compound; symmetry; case; method; result
(211) L12 TaRh₃ surface; Pm-3m, cubic; -; r2SCAN; surface energy 2.9 J/m2
Ba2Zn(PO4)2; C2/m; (001) surface; r2SCAN; surface energy 0.4 J/m2
MgNiGe₂O₆; R3, rhombohedral; double counting: following, bands: r2scan, kelvin: 600; r²SCAN+DMFT at 600 K, paramagnetic; "gap of the paramagnet by DMFT 5.2 eV; paramagnet's largest lasting local moment along one axis by DMFT 1.89 μB; largest instantaneous local moment along one axis by DMFT 1.92 μB"
K₄Pb₃O₈; R-3m, rhombohedral; -; HSE06; computed band gap 1.9 eV
AgMg2InTe4; I-4; -; r²SCAN+rVV10; "density 4.86 g/cm³; cohesive energy 3.10 eV/atom"
Mg2AgCd8; P4/mmm; (102) surface; r2SCAN; surface energy 0.7 J/m2
EuMg₂H₆; P4/mmm, tetragonal; -; r2SCAN; "swelling with the H, against the emptied crystal 19.9 %; mean binding energy of the H 0.72 eV; energy above rivals with all the H removed 309 meV per atom"
Mn6FeCo5; Immm; -; r2SCAN; "density 7.94 g/cm³; energy above competing phases 132 meV/atom; cohesive energy 4.06 eV/atom; states at Fermi level 0.56 per eV per atom"
Ti₄MnBi₂; I4/mcm, tetragonal; -; r2SCAN; energy of formation -0.3 eV/atom
WSi; P4/nmm, tetragonal; -; r2SCAN; bulk modulus 257 GPa
Ba₃SrCa₂Mo₂O₁₂; P-4m2, tetragonal; -; r2SCAN; computed band gap 2.5 eV
(011) LiH₂AsO₄ surface; Pna2₁, orthorhombic; -; r2SCAN; surface energy 0.4 J/m2